Simulation summary

Ce(HCO₂)₃ [R3m] was studied in r²SCAN+U, where its first-neighbor distance r(H–C) equals 1.10 Å, its first-neighbor distance r(C–O) equals 1.25 Å and its first-neighbor distance r(Ce–O) equals 2.49 Å.

La₈PtZn₂ [C2/m] was studied in r2SCAN, where its first-neighbor distance r(La–Zn) equals 3.03 Å and its first-neighbor distance r(La–Pt) equals 3.04 Å.

Within r²SCAN+rVV10, Tl2PbCl8 [C2/m] is found to have a first-neighbor distance r(Tl–Cl) of 2.38 Å and a first-neighbor distance r(Pb–Cl) of 2.86 Å.

Within r2SCAN, Ba₆Rh₂Pt [P3̄1m] is found to have a first-neighbor distance r(Ba–Rh) of 3.07 Å and a first-neighbor distance r(Ba–Pt) of 3.21 Å.

Within r²SCAN+rVV10, Cs2LiTmBr6 [Fm-3m] is found to have a first-neighbor distance r(Li–Br) of 2.71 Å, a first-neighbor distance r(Tm–Br) of 2.73 Å and a first-neighbor distance r(Cs–Br) of 3.85 Å.

Within r2SCAN, HfTi₆Sn [Amm2] is found to have a first-neighbor distance r(Ti–Ti) of 2.76 Å, a first-neighbor distance r(Hf–Ti) of 2.84 Å and a first-neighbor distance r(Ti–Sn) of 2.92 Å.

Tl₄AlF₇ [C2/m] was studied in r²SCAN+rVV10, where its first-neighbor distance r(Al–F) equals 1.78 Å and its first-neighbor distance r(Tl–F) equals 2.43 Å.

RbCdFeCl₅ [C2/c] was studied in r²SCAN+U+rVV10, where its first-neighbor distance r(Fe–Cl) equals 2.32 Å, its first-neighbor distance r(Cd–Cl) equals 2.50 Å and its first-neighbor distance r(Rb–Cl) equals 3.19 Å.

Sr₃Ga₄Al₂ [P6̄m2] was studied in r2SCAN, where its first-neighbor distance r(Al–Al) equals 2.52 Å, its first-neighbor distance r(Ga–Al) equals 2.52 Å, its first-neighbor distance r(Ga–Ga) equals 2.52 Å and its first-neighbor distance r(Sr–Ga) equals 3.46 Å.

Ca₄Au₅Ge₂ [P2/m] was studied in r2SCAN, where its first-neighbor distance r(Ge–Ge) equals 2.44 Å, its first-neighbor distance r(Au–Ge) equals 2.60 Å, its first-neighbor distance r(Au–Au) equals 2.79 Å and its first-neighbor distance r(Ca–Au) equals 3.01 Å.

Within r2SCAN, Fe₄Sb₃ [C2/m] is found to have a first-neighbor distance r(Fe–Fe) of 2.41 Å and a first-neighbor distance r(Fe–Sb) of 2.60 Å.

Within r2SCAN, Nb₂Co₄P₃ [P6̄2m] is found to have a first-neighbor distance r(Co–P) of 2.07 Å and a first-neighbor distance r(Nb–P) of 2.43 Å.

Na₃Sr₃Bi₂Sb [P6̄2m] was studied in r²SCAN+rVV10, where its first-neighbor distance r(Na–Sb) equals 3.15 Å, its first-neighbor distance r(Na–Bi) equals 3.23 Å and its first-neighbor distance r(Sr–Sb) equals 3.44 Å.

Cs₃NpF₇ [Cm] was studied in r2SCAN, where its first-neighbor distance r(Np–F) equals 2.21 Å and its first-neighbor distance r(Cs–F) equals 2.90 Å.

Within r2SCAN, Dy₈Rh₅C₁₂ [C2/m] is found to have a first-neighbor distance r(C–C) of 1.29 Å, a first-neighbor distance r(Rh–C) of 1.95 Å and a first-neighbor distance r(Dy–C) of 2.34 Å.

Within r2SCAN, NaNS₂O₄F₂ [P2₁/c] is found to have a first-neighbor distance r(S–O) of 1.42 Å, a first-neighbor distance r(N–S) of 1.57 Å, a first-neighbor distance r(S–F) of 1.57 Å and a first-neighbor distance r(Na–O) of 2.29 Å.

SrMg₆Ga₄ [P6̄m2] was studied in r2SCAN, where its first-neighbor distance r(Mg–Ga) equals 2.72 Å and its first-neighbor distance r(Sr–Mg) equals 3.58 Å.

Within r²SCAN+rVV10, KTl₂AgCl₄ [Imma] is found to have a first-neighbor distance r(Ag–Cl) of 2.78 Å, a first-neighbor distance r(K–Cl) of 3.01 Å and a first-neighbor distance r(Tl–Cl) of 3.09 Å.

Within r²SCAN+rVV10, AgAuSn₂Se₄ [Fmm2] is found to have a first-neighbor distance r(Au–Se) of 2.52 Å, a first-neighbor distance r(Ag–Se) of 2.62 Å and a first-neighbor distance r(Sn–Se) of 2.65 Å.

Within r²SCAN+rVV10, HgGa₂Te₃Se [P1] is found to have a first-neighbor distance r(Ga–Se) of 2.43 Å, a first-neighbor distance r(Ga–Te) of 2.62 Å and a first-neighbor distance r(Hg–Se) of 2.72 Å.

Within r2SCAN, CuNi₃S₈ [R3̄] is found to have a first-neighbor distance r(S–S) of 2.06 Å, a first-neighbor distance r(Ni–S) of 2.39 Å and a first-neighbor distance r(Cu–S) of 2.44 Å.

Within r2SCAN, YMgRhCu [F4̄3m] is found to have a first-neighbor distance r(Mg–Cu) of 2.86 Å, a first-neighbor distance r(Mg–Rh) of 2.86 Å and a first-neighbor distance r(Y–Rh) of 2.86 Å.

UFe₂Si₂ [I4/mmm] was studied in r2SCAN, where its first-neighbor distance r(Si–Si) equals 2.35 Å, its first-neighbor distance r(Fe–Si) equals 2.38 Å and its first-neighbor distance r(U–Si) equals 3.04 Å.

Within r2SCAN, Rb₂CdP₂O₇ [P2₁/c] is found to have a first-neighbor distance r(P–O) of 1.50 Å, a first-neighbor distance r(Cd–O) of 2.18 Å and a first-neighbor distance r(Rb–O) of 2.75 Å.